{"compound": "monoclinic C₆HBr₂N₃O₆", "space_group": "C2", "system": "under 1.5 GPa", "method": "HSE06+D3", "remark": "doubtful", "harmonic mean of the directional hole effective masses [mₑ]": 2.681}